LC-ωPBE-D3(BJ)/SMD//B3LYP-D4 run on combined attack of H3PO4 and H3O⁺ on a SiF3-OSi(OH)3 cluster representing SiO2 with Si–O bond rupture in aqueous medium, associative reaction path, 1 M etchant as a preformed complex, 3 added explicit waters (remark: this method missed its lab check) finished: Gibbs energy of the reactant complex relative to the separated reactants (25 °C) = 21.8 kJ/mol, Gibbs energy of the first intermediate relative to the separated reactants (adduct, 25 °C) = 16.8 kJ/mol, Gibbs energy of the second intermediate relative to the separated reactants (adduct, 25 °C) = 39.2 kJ/mol, Gibbs energy of the third intermediate relative to the separated reactants (adduct, 25 °C) = 40.1 kJ/mol, Gibbs energy of the fourth transition state relative to the separated reactants (Si-O breaks, 25 °C) = 49.2 kJ/mol, Gibbs energy of the product complex relative to the separated reactants (25 °C) = 22.3 kJ/mol
ωB97M-V/SMD//B3LYP-D4 run on aqueous cleavage of the Ge-N bond of Ge(OH)3-NHGeH3 (a cluster model of germanium oxynitride) by HF, 1 M etchant, 3 more waters treated explicitly, associative channel (remark: this method missed its lab check) finished: Gibbs energy of the reactant complex relative to the separated reactants (25 °C) = 5.3 kJ/mol, Gibbs energy of the first transition state relative to the separated reactants (Ge-F forms, 25 °C) = 12.6 kJ/mol, Gibbs energy of the intermediate relative to the separated reactants (adduct, 25 °C) = -34.0 kJ/mol, Gibbs energy of the second transition state relative to the separated reactants (Ge-N breaks, 25 °C) = 7.6 kJ/mol, Gibbs energy of the product complex relative to the separated reactants (25 °C) = -40.4 kJ/mol
r2SCAN-D4/SMD//B3LYP-D4 run on the aqueous oxidation of the Ge-Sn bond of GeH2(OH)-SnH3 (a cluster model of GeSn) by peracetic acid, 3 further explicit waters, etchant at 1 mol/L, one-step oxidation (remark: this method missed its lab check) finished: Gibbs energy of the reactant complex relative to the separated reactants (25 °C) = 15.3 kJ/mol, Gibbs energy of the transition state relative to the separated reactants (Ge-O forms, Sn-O forms, Ge-Sn breaks and O-O breaks, 25 °C) = 64.3 kJ/mol, Gibbs energy of the product complex relative to the separated reactants (25 °C) = -360.4 kJ/mol
r2SCAN-D4/SMD//B3LYP-D4 run on Ge cluster model Ge(OH)3-GeH3 undergoing Ge-Ge oxidation by peroxyacetic acid in water, 3 more waters included explicitly, 1 mol dm⁻³ etchant, oxidation proceeds stepwise (remark: this method missed its lab check) finished: Gibbs energy of the reactant complex relative to the separated reactants (25 °C) = 16.7 kJ/mol, Gibbs energy of the first transition state relative to the separated reactants (Ge-O forms, 25 °C) = 65.3 kJ/mol, Gibbs energy of the intermediate relative to the separated reactants (adduct, 25 °C) = 51.7 kJ/mol, Gibbs energy of the second transition state relative to the separated reactants (Ge-O forms, Ge-Ge breaks and O-O breaks, 25 °C) = 60.2 kJ/mol, Gibbs energy of the product complex relative to the separated reactants (25 °C) = -347.8 kJ/mol
ωB97M-V/C-PCM//B3LYP-D4 run on the aqueous cleavage of the Hf-O bond of Hf(OH)3-OAl(OH)2(H2O) (a cluster model of doped or mixed HfO2) by HCl, 3 further explicit waters, etchant at 1 mol/L, its parts already together, a path on which the metal first binds the new group (remark: this method missed its lab check; includes the metal's uptake of water; the metal may hold too few waters; forms with a further bridge, which can be much lower, were left out) finished: Gibbs energy of the reactant complex relative to the separated reactants (25 °C) = -130.8 kJ/mol, Gibbs energy of the first transition state relative to the separated reactants (Hf-Cl forms, 25 °C) = -102.1 kJ/mol, Gibbs energy of the intermediate relative to the separated reactants (with the bond whole and a new group other than water on the metal, 25 °C) = -140.2 kJ/mol, Gibbs energy of the second transition state relative to the separated reactants (Hf-O breaks, 25 °C) = -80.2 kJ/mol, Gibbs energy of the product complex relative to the separated reactants (25 °C) = -131.4 kJ/mol
PBE0-D3(BJ)/SMD//B3LYP-D4 run on the aqueous oxidation of the Si-Si bond of Si(OH)3-SiH3 (a cluster model of silicon) by Cl2, 3 further explicit waters, etchant at 1 mol/L, one-step oxidation (remark: this method missed its lab check) finished: Gibbs energy of the reactant complex relative to the separated reactants (25 °C) = 17.4 kJ/mol, Gibbs energy of the transition state relative to the separated reactants (2 Si-Cl bonds form, Si-Si breaks and Cl-Cl breaks, 25 °C) = 59.5 kJ/mol, Gibbs energy of the product complex relative to the separated reactants (25 °C) = -393.2 kJ/mol
LC-ωPBE-D3(BJ)/SMD//B3LYP-D4 run on the aqueous cleavage of the Si-O bond of Si(OH)3-OSiH3 (a cluster model of SiO2) by HF2⁻, no further explicit waters, etchant at 1 mol/L, associative path (remark: this method missed its lab check; with so few waters the separated reactants lie too high, so the etchant seems too reactive) finished: Gibbs energy of the reactant complex relative to the separated reactants (25 °C) = -2.1 kJ/mol, Gibbs energy of the first transition state relative to the separated reactants (Si-F forms, 25 °C) = 33.8 kJ/mol, Gibbs energy of the intermediate relative to the separated reactants (adduct, 25 °C) = 19.9 kJ/mol, Gibbs energy of the second transition state relative to the separated reactants (Si-O breaks and H transfer, 25 °C) = 37.2 kJ/mol, Gibbs energy of the product complex relative to the separated reactants (25 °C) = -3.0 kJ/mol
LC-ωPBE-D3(BJ)/SMD//B3LYP-D4 run on aqueous oxidation of the Si-P bond of SiH2(OH)-PH2 (a cluster model of phosphorus-doped silicon) by peracetic acid, 3 more waters included explicitly, 1 mol dm⁻³ etchant, oxidation proceeds stepwise (remark: this method missed its lab check) finished: Gibbs energy of the reactant complex relative to the separated reactants (25 °C) = 16.8 kJ/mol, Gibbs energy of the first transition state relative to the separated reactants (P-O forms and O-O breaks, 25 °C) = 110.4 kJ/mol, Gibbs energy of the first intermediate relative to the separated reactants (with the bond whole after the oxidant has split, 25 °C) = -300.4 kJ/mol, Gibbs energy of the second transition state relative to the separated reactants (Si-O forms, 25 °C) = -282.2 kJ/mol, Gibbs energy of the second intermediate relative to the separated reactants (adduct after the oxidant has split, 25 °C) = -336.0 kJ/mol, Gibbs energy of the third intermediate relative to the separated reactants (with the bond whole after the oxidant has split, 25 °C) = -316.0 kJ/mol
ωB97M-V/SMD//B3LYP-D4 run on the aqueous cleavage of the Si-N bond of Si(NH2)2(OH)-NHSiH3 (a cluster model of silicon nitride) by HF with acetic acid, 3 further explicit waters, etchant at 1 mol/L, its parts already together, associative path (remark: this method missed its lab check) finished: Gibbs energy of the reactant complex relative to the separated reactants (25 °C) = -21.0 kJ/mol, Gibbs energy of the first transition state relative to the separated reactants (Si-F forms, 25 °C) = -1.9 kJ/mol, Gibbs energy of the first intermediate relative to the separated reactants (adduct, 25 °C) = -48.2 kJ/mol, Gibbs energy of the second intermediate relative to the separated reactants (adduct, 25 °C) = -68.5 kJ/mol, Gibbs energy of the third transition state relative to the separated reactants (Si-O forms, 25 °C) = -38.3 kJ/mol, Gibbs energy of the third intermediate relative to the separated reactants (adduct, 25 °C) = -59.5 kJ/mol
LC-ωPBE-D3(BJ)/SMD//B3LYP-D4 run on aqueous cleavage of the Ge-H bond of GeH(GeH3)2-H (a cluster model of germanium) by HF with HCl, extra explicit H2O: 3, etchant: 1 mol/L, preassociated, pathway: direct, no adduct (remark: this method missed its lab check) finished: Gibbs energy of the reactant complex relative to the separated reactants (25 °C) = 29.8 kJ/mol, Gibbs energy of the transition state relative to the separated reactants (Ge-F forms, Ge-H breaks and 3 H transfers, 25 °C) = 126.5 kJ/mol, Gibbs energy of the product complex relative to the separated reactants (25 °C) = 22.6 kJ/mol
LC-ωPBE-D3(BJ)/SMD//B3LYP-D4 run on HF-induced Ge–Cl bond rupture in Ge(OH)3-Cl in aqueous media, 1 M etchant, 3 more waters treated explicitly, associative channel (remark: this method missed its lab check) finished: Gibbs energy of the reactant complex relative to the separated reactants (25 °C) = 18.0 kJ/mol, Gibbs energy of the first transition state relative to the separated reactants (Ge-F forms and H transfer, 25 °C) = 37.1 kJ/mol, Gibbs energy of the first intermediate relative to the separated reactants (adduct, 25 °C) = 15.6 kJ/mol, Gibbs energy of the second transition state relative to the separated reactants (H transfer, 25 °C) = 15.4 kJ/mol, Gibbs energy of the second intermediate relative to the separated reactants (adduct, 25 °C) = 10.2 kJ/mol, Gibbs energy of the product complex relative to the separated reactants (25 °C) = 19.8 kJ/mol
PBE0-D3(BJ)/SMD//B3LYP-D4 run on cleavage of the Si–C bond in Si(OH)2F-CH3, a molecular model of low-k organosilicate glass, by the OH⁻ ion in water, 1 M etchant, 3 more waters treated explicitly, associative channel (remark: this method missed its lab check) finished: Gibbs energy of the reactant complex relative to the separated reactants (25 °C) = -15.3 kJ/mol, Gibbs energy of the first transition state relative to the separated reactants (Si-O forms and H transfer, 25 °C) = 39.6 kJ/mol, Gibbs energy of the intermediate relative to the separated reactants (adduct, 25 °C) = 9.0 kJ/mol, Gibbs energy of the second transition state relative to the separated reactants (Si-C breaks and 2 H transfers, 25 °C) = 123.3 kJ/mol, Gibbs energy of the product complex relative to the separated reactants (25 °C) = -100.4 kJ/mol
DLPNO-CCSD(T)/CBS//B3LYP-D4 plus ωB97M-V/SMD solvation run on aqueous Si(OH)3-OSiH3 + F⁻ reaction (Si–O cleavage, SiO2 cluster model), 1 further explicit water, etchant at 1 mol/L, associative path (remark: this method missed its lab check; with so few waters the separated reactants lie too high, so the etchant seems too reactive) finished: Gibbs energy of the reactant complex relative to the separated reactants (25 °C) = -16.3 kJ/mol, Gibbs energy of the first transition state relative to the separated reactants (Si-F forms, 25 °C) = 5.4 kJ/mol, Gibbs energy of the intermediate relative to the separated reactants (adduct, 25 °C) = -20.9 kJ/mol, Gibbs energy of the second transition state relative to the separated reactants (Si-O breaks, 25 °C) = 18.8 kJ/mol, Gibbs energy of the product complex relative to the separated reactants (25 °C) = -1.8 kJ/mol
r2SCAN-D4/SMD//B3LYP-D4 run on Si–C bond scission in Si(OSiH3)3-CH3, a molecular model of low-k organosilicate glass, via acidic hydrolysis with H3O⁺ in water, explicit solvation by 3 extra waters, 1 molar etchant, direct channel, not via an adduct (remark: this method missed its lab check; probably too high, as the hydronium must stay beside the bond) finished: Gibbs energy of the reactant complex relative to the separated reactants (25 °C) = 37.3 kJ/mol, Gibbs energy of the transition state relative to the separated reactants (Si-O forms, Si-C breaks and 3 H transfers, 25 °C) = 191.1 kJ/mol, Gibbs energy of the product complex relative to the separated reactants (25 °C) = -45.0 kJ/mol
DLPNO-CCSD(T)/CBS//B3LYP-D4 plus ωB97M-V/SMD solvation run on the aqueous cleavage of the Al-N bond of Al(OH)2(H2O)-NHAl(OH)2(H2O) (a cluster model of AlN) by water, 3 further explicit waters, in pure water, hydrolysis (remark: this method missed its lab check; includes the metal's uptake of water; the metal may hold too few waters; forms with a further bridge, which can be much lower, were left out) finished: Gibbs energy of the reactant complex relative to the separated reactants (25 °C) = -8.8 kJ/mol, Gibbs energy of the transition state relative to the separated reactants (Al-N breaks, 25 °C) = 55.9 kJ/mol, Gibbs energy of the product complex relative to the separated reactants (25 °C) = -45.4 kJ/mol
LC-ωPBE-D3(BJ)/SMD//B3LYP-D4 run on H3PO4-assisted hydrolysis of the Si–N bond in the SiBN cluster model Si(OH)3-NHBH2 in aqueous solution, explicit solvation by 3 extra waters, 1 molar etchant, direct channel, not via an adduct (remark: this method missed its lab check) finished: Gibbs energy of the reactant complex relative to the separated reactants (25 °C) = 26.5 kJ/mol, Gibbs energy of the transition state relative to the separated reactants (Si-O forms and Si-N breaks, 25 °C) = 95.7 kJ/mol, Gibbs energy of the product complex relative to the separated reactants (25 °C) = -15.3 kJ/mol
DLPNO-CCSD(T)/CBS//B3LYP-D4 plus ωB97M-V/SMD solvation run on Si–N bond-breaking reaction between NH2O⁻ and a cluster mimicking silicon nitride (Si(NH2)3-NH2) under aqueous conditions, 1 M etchant, 3 more waters treated explicitly, associative channel (remark: this method missed its lab check) finished: Gibbs energy of the reactant complex relative to the separated reactants (25 °C) = 23.2 kJ/mol, Gibbs energy of the first transition state relative to the separated reactants (Si-O forms, 25 °C) = 55.5 kJ/mol, Gibbs energy of the first intermediate relative to the separated reactants (adduct, 25 °C) = 37.3 kJ/mol, Gibbs energy of the second transition state relative to the separated reactants (H transfer, 25 °C) = 39.7 kJ/mol, Gibbs energy of the second intermediate relative to the separated reactants (adduct, 25 °C) = 17.6 kJ/mol, Gibbs energy of the third transition state relative to the separated reactants (Si-N breaks, 25 °C) = 32.5 kJ/mol
LC-ωPBE-D3(BJ)/SMD//B3LYP-D4 run on aqueous cleavage of the Si-N bond of Si(OH)3-NH2 (a cluster model of silicon nitride) by NH2OH (by its O), 1 M etchant, 3 more waters treated explicitly, associative channel (remark: this method missed its lab check) finished: Gibbs energy of the reactant complex relative to the separated reactants (25 °C) = 24.1 kJ/mol, Gibbs energy of the first transition state relative to the separated reactants (Si-O forms, 25 °C) = 50.9 kJ/mol, Gibbs energy of the first intermediate relative to the separated reactants (adduct, 25 °C) = 17.8 kJ/mol, Gibbs energy of the second intermediate relative to the separated reactants (adduct, 25 °C) = -1.2 kJ/mol, Gibbs energy of the third transition state relative to the separated reactants (Si-N breaks, 25 °C) = 24.9 kJ/mol, Gibbs energy of the product complex relative to the separated reactants (25 °C) = -19.0 kJ/mol
LC-ωPBE-D3(BJ)/SMD//B3LYP-D4 run on oxidation of the Ga–P bond in the GaP cluster model GaCl2(H2O)-PH2 by H2O2 in aqueous solution, 3 more waters included explicitly, 1 mol dm⁻³ etchant, oxidation proceeds stepwise (remark: this method missed its lab check; includes the metal's uptake of water; the metal may hold too few waters) finished: Gibbs energy of the reactant complex relative to the separated reactants (25 °C) = 7.7 kJ/mol, Gibbs energy of the first transition state relative to the separated reactants (P-O forms, O-O breaks and H transfer, 25 °C) = 123.9 kJ/mol, Gibbs energy of the first intermediate relative to the separated reactants (with the bond whole and no new group other than water on the metal after the oxidant has split, 25 °C) = -343.3 kJ/mol, Gibbs energy of the second intermediate relative to the separated reactants (with the bond whole and no new group other than water on the metal after the oxidant has split, 25 °C) = -330.4 kJ/mol, Gibbs energy of the third transition state relative to the separated reactants (Ga-O forms, 25 °C) = -313.8 kJ/mol, Gibbs energy of the third intermediate relative to the separated reactants (with the bond whole and a new group other than water on the metal after the oxidant has split, 25 °C) = -320.5 kJ/mol
ωB97M-V/C-PCM//B3LYP-D4 run on H3PO4-assisted hydrolysis of the Si–O bond in the SiO2 cluster model SiF3-OSiH3 in aqueous solution, 1 M etchant, 3 more waters treated explicitly, associative channel (remark: this method missed its lab check) finished: Gibbs energy of the reactant complex relative to the separated reactants (25 °C) = 22.3 kJ/mol, Gibbs energy of the first transition state relative to the separated reactants (Si-O forms, 25 °C) = 42.9 kJ/mol, Gibbs energy of the first intermediate relative to the separated reactants (adduct, 25 °C) = 24.5 kJ/mol, Gibbs energy of the second intermediate relative to the separated reactants (adduct, 25 °C) = 37.7 kJ/mol, Gibbs energy of the third intermediate relative to the separated reactants (adduct, 25 °C) = 33.1 kJ/mol, Gibbs energy of the fourth transition state relative to the separated reactants (Si-O breaks, 25 °C) = 52.2 kJ/mol
PBE0-D3(BJ)/SMD//B3LYP-D4 run on H3O⁺-assisted Si–O bond cleavage by HF in the low-k organosilicate cluster model Si(CH3)2(OH)-OSi(OH)3 in aqueous solution, extra explicit H2O: 3, etchant: 1 mol/L, preassociated, pathway: direct, no adduct (remark: this method missed its lab check) finished: Gibbs energy of the reactant complex relative to the separated reactants (25 °C) = 8.1 kJ/mol, Gibbs energy of the transition state relative to the separated reactants (Si-F forms, Si-O breaks and 3 H transfers, 25 °C) = 79.9 kJ/mol, Gibbs energy of the product complex relative to the separated reactants (25 °C) = 3.6 kJ/mol
LC-ωPBE-D3(BJ)/SMD//B3LYP-D4 run on Si–Si bond breaking by F⁻ attack on SiF3-SiH3 in water (cluster model for Si), 1 M etchant, 3 more waters treated explicitly, associative channel (remark: this method missed its lab check) finished: Gibbs energy of the reactant complex relative to the separated reactants (25 °C) = 47.0 kJ/mol, Gibbs energy of the first intermediate relative to the separated reactants (adduct, 25 °C) = -17.1 kJ/mol, Gibbs energy of the second transition state relative to the separated reactants (Si-O forms, 25 °C) = 4.6 kJ/mol, Gibbs energy of the second intermediate relative to the separated reactants (adduct, 25 °C) = -2.4 kJ/mol, Gibbs energy of the third transition state relative to the separated reactants (Si-Si breaks and 2 H transfers, 25 °C) = 74.3 kJ/mol, Gibbs energy of the product complex relative to the separated reactants (25 °C) = -123.6 kJ/mol
DLPNO-CCSD(T)/CBS//B3LYP-D4 plus ωB97M-V/SMD solvation run on aqueous-phase Si–N bond scission via acidic hydrolysis with H3O⁺ at the Si(NH2)2-NH site of a Si(NH2)2NH(SiH2NH) ring cluster representing silicon nitride, 1 M etchant, 3 more waters treated explicitly, associative channel (remark: this method missed its lab check) finished: Gibbs energy of the reactant complex relative to the separated reactants (25 °C) = -9.7 kJ/mol, Gibbs energy of the first transition state relative to the separated reactants (Si-O forms, 25 °C) = 5.5 kJ/mol, Gibbs energy of the first intermediate relative to the separated reactants (adduct, 25 °C) = -5.0 kJ/mol, Gibbs energy of the second intermediate relative to the separated reactants (adduct, 25 °C) = -0.9 kJ/mol, Gibbs energy of the third intermediate relative to the separated reactants (adduct, 25 °C) = -63.8 kJ/mol, Gibbs energy of the fourth transition state relative to the separated reactants (2 H transfers, 25 °C) = -37.6 kJ/mol
r2SCAN-D4/SMD//B3LYP-D4 run on Si–H bond cleavage in SiHF2-H by OH⁻ in aqueous solution, 1 M etchant, 3 more waters treated explicitly, associative channel (remark: this method missed its lab check) finished: Gibbs energy of the reactant complex relative to the separated reactants (25 °C) = 28.4 kJ/mol, Gibbs energy of the first intermediate relative to the separated reactants (adduct, 25 °C) = -56.7 kJ/mol, Gibbs energy of the second transition state relative to the separated reactants (Si-H breaks, 25 °C) = 6.5 kJ/mol, Gibbs energy of the second intermediate relative to the separated reactants (with the bond broken and a new group on the center, 25 °C) = -1.0 kJ/mol, Gibbs energy of the product complex relative to the separated reactants (25 °C) = -150.9 kJ/mol
r2SCAN-D4/SMD//B3LYP-D4 run on the aqueous oxidation of the Si-Si bond of SiH2(OH)-Si(SiH3)3 (a cluster model of silicon) by peracetic acid, 3 further explicit waters, etchant at 1 mol/L, multistep oxidation (remark: this method missed its lab check) finished: Gibbs energy of the reactant complex relative to the separated reactants (25 °C) = 18.8 kJ/mol, Gibbs energy of the intermediate relative to the separated reactants (adduct, 25 °C) = 48.4 kJ/mol, Gibbs energy of the second transition state relative to the separated reactants (Si-O forms, Si-Si breaks and O-O breaks, 25 °C) = 39.1 kJ/mol, Gibbs energy of the product complex relative to the separated reactants (25 °C) = -472.3 kJ/mol
DLPNO-CCSD(T)/CBS//B3LYP-D4 plus ωB97M-V/SMD solvation run on Si-O bond cleavage in Si(OH)F2-OH by HF2⁻ in aqueous solution, 1 M etchant, 3 more waters treated explicitly, associative channel (remark: this method missed its lab check) finished: Gibbs energy of the reactant complex relative to the separated reactants (25 °C) = 3.9 kJ/mol, Gibbs energy of the first transition state relative to the separated reactants (Si-F forms, 25 °C) = 19.0 kJ/mol, Gibbs energy of the first intermediate relative to the separated reactants (adduct, 25 °C) = -4.1 kJ/mol, Gibbs energy of the second transition state relative to the separated reactants (Si-O forms and H transfer, 25 °C) = 25.0 kJ/mol, Gibbs energy of the second intermediate relative to the separated reactants (adduct, 25 °C) = 21.3 kJ/mol, Gibbs energy of the third transition state relative to the separated reactants (Si-O breaks and H transfer, 25 °C) = 28.8 kJ/mol
LC-ωPBE-D3(BJ)/SMD//B3LYP-D4 run on aqueous Sn(OH)3-OSn(OH)3 + OH⁻ reaction (Sn–O cleavage, SnO2 cluster model), no further explicit waters, etchant at 1 mol/L, hydrolysis (remark: this method missed its lab check; includes the metal's uptake of water; the metal may hold too few waters; with so few waters the separated reactants lie too high, so the etchant seems too reactive; forms with a further bridge, which can be much lower, were left out) finished: Gibbs energy of the reactant complex relative to the separated reactants (25 °C) = -118.6 kJ/mol, Gibbs energy of the transition state relative to the separated reactants (Sn-O breaks, 25 °C) = -17.5 kJ/mol, Gibbs energy of the product complex relative to the separated reactants (25 °C) = -32.7 kJ/mol
PBE0-D3(BJ)/SMD//B3LYP-D4 run on Si-Cl scission by HF2⁻ (aq., SiH(SiH3)2-Cl cluster for post-halogen-etch Si), 1 M etchant, 3 more waters treated explicitly, associative channel (remark: this method missed its lab check) finished: Gibbs energy of the reactant complex relative to the separated reactants (25 °C) = 27.1 kJ/mol, Gibbs energy of the intermediate relative to the separated reactants (adduct, 25 °C) = 0.7 kJ/mol, Gibbs energy of the product complex relative to the separated reactants (25 °C) = -18.3 kJ/mol
LC-ωPBE-D3(BJ)/SMD//B3LYP-D4 run on the aqueous oxidation of the Si-Si bond of Si(AsH2)(SiH3)(OH)-SiH3 (a cluster model of silicon with arsenic) by peracetic acid, 3 further explicit waters, etchant at 1 mol/L, multistep oxidation (remark: this method missed its lab check) finished: Gibbs energy of the reactant complex relative to the separated reactants (25 °C) = 14.1 kJ/mol, Gibbs energy of the first transition state relative to the separated reactants (Si-O forms and H transfer, 25 °C) = 76.2 kJ/mol, Gibbs energy of the intermediate relative to the separated reactants (adduct, 25 °C) = 77.0 kJ/mol, Gibbs energy of the second transition state relative to the separated reactants (Si-O forms, Si-Si breaks and O-O breaks, 25 °C) = 103.7 kJ/mol, Gibbs energy of the product complex relative to the separated reactants (25 °C) = -500.1 kJ/mol
LC-ωPBE-D3(BJ)/SMD//B3LYP-D4 run on aqueous cleavage of the Ge-O bond of GeH(GeH3)2-OH (a cluster model of germanium) by H2O2 (keeping its O-O bond), 1 M etchant, 3 more waters treated explicitly, associative channel (remark: this method missed its lab check) finished: Gibbs energy of the reactant complex relative to the separated reactants (25 °C) = 22.9 kJ/mol, Gibbs energy of the first transition state relative to the separated reactants (Ge-O forms and 2 H transfers, 25 °C) = 98.6 kJ/mol, Gibbs energy of the intermediate relative to the separated reactants (adduct, 25 °C) = 96.8 kJ/mol, Gibbs energy of the second transition state relative to the separated reactants (Ge-O breaks and 2 H transfers, 25 °C) = 96.9 kJ/mol, Gibbs energy of the product complex relative to the separated reactants (25 °C) = 16.5 kJ/mol
LC-ωPBE-D3(BJ)/SMD//B3LYP-D4 run on Ge-H bond cleavage in GeH(SiH3)(OH)-H (SiGe cluster model) by aqueous HF, 1 M etchant, 3 more waters treated explicitly, associative channel (remark: this method missed its lab check) finished: Gibbs energy of the reactant complex relative to the separated reactants (25 °C) = 18.0 kJ/mol, Gibbs energy of the first transition state relative to the separated reactants (Ge-F forms and 4 H transfers, 25 °C) = 63.9 kJ/mol, Gibbs energy of the intermediate relative to the separated reactants (adduct, 25 °C) = 12.9 kJ/mol, Gibbs energy of the second transition state relative to the separated reactants (Ge-H breaks and 4 H transfers, 25 °C) = 130.8 kJ/mol, Gibbs energy of the product complex relative to the separated reactants (25 °C) = -4.1 kJ/mol
LC-ωPBE-D3(BJ)/SMD//B3LYP-D4 run on the aqueous cleavage of the Si-H bond of Si(OSiH3)(SiH3)(OH)-H (a cluster model of silicon with oxygen) by water, 3 further explicit waters, in pure water, associative path (remark: this method missed its lab check) finished: Gibbs energy of the reactant complex relative to the separated reactants (25 °C) = 13.9 kJ/mol, Gibbs energy of the first transition state relative to the separated reactants (Si-O forms and 2 H transfers, 25 °C) = 82.1 kJ/mol, Gibbs energy of the intermediate relative to the separated reactants (adduct, 25 °C) = 81.3 kJ/mol, Gibbs energy of the second transition state relative to the separated reactants (Si-H breaks and H transfer, 25 °C) = 94.0 kJ/mol, Gibbs energy of the product complex relative to the separated reactants (25 °C) = -72.7 kJ/mol